Calculated properties

| Compound | Space group | experiment | Functional | Result |
|---|---|---|---|---|
| pyrite-type MnTe2 | - | density = 6.15 g/cm³ (from lattice constant) | r2SCAN | density 6.13 g/cm³; energy above competing phases 0 meV/atom; cohesive energy 2.99 eV/atom; states at Fermi level 0.02 per eV per atom |
| rhombohedral Ag2RuTaO6 | R-3, No. 148 | - | r2SCAN | largest atomic moment 1.36 μB; magnetisation 0.00 T; size of the spin polarisation at Fermi level 0.0 %; lead of parallel spins over the best other order -121 meV per magnetic atom |
| orthorhombic CsHg4Cl5 | Immm, No. 71 | - | r2SCAN+rVV10 | density 5.91 g/cm³; energy above competing phases 61 meV/atom; cohesive energy 2.03 eV/atom |
| orthorhombic RbCdCl3 | Pnma, No. 62 | - | r2SCAN+rVV10 | density 3.80 g/cm³; energy above competing phases -26 meV/atom; cohesive energy 3.05 eV/atom |
| orthorhombic PdGeF8 | Imm2, No. 44 | - | r2SCAN | energy of formation -1.92 eV/atom |
| TiMoC2 | P63/mmc | - | r2SCAN | shear modulus 197.2 GPa; Young's modulus 484 GPa |
| tetragonal MnRuAs | P4/nmm, No. 129 | MnRuAs (Fe2P type, P-62m): saturation moment per atom = 1.3 μB | r2SCAN | largest atomic moment 3.95 μB; magnetisation 0.00 T; size of the spin polarisation at Fermi level 0.0 %; lead of parallel spins over the best other order -47 meV per magnetic atom |
| monoclinic ZnCN2 | Cm, No. 8 | - | r2SCAN+D4 | density 3.61 g/cm³ |
| Cs4Mn3F13 | P4/mmm | - | r2SCAN | largest atomic moment 3.28 μB; magnetisation 0.40 T; lead of parallel spins over the best other order 0.0 meV per magnetic atom |
| hexagonal BiCl3 | P6_3/m, No. 176 | BiCl3 (phase not stated): formation enthalpy = -379.1 kJ/mol (298 K) | r2SCAN | energy of formation -1.12 eV/atom |
| LaNiO3 | Pnma | LaNiO3 (perovskite, R-3c): density = 7.212 g/cm³ (from unit-cell volume) | r2SCAN | density 7.23 g/cm³; energy above competing phases -73 meV/atom; cohesive energy 5.91 eV/atom; states at Fermi level 0.11 per eV per atom |
| tetragonal EuBi3O4Cl3 | I4mm, No. 107 | - | r2SCAN+rVV10 | energy of formation -1.87 eV/atom |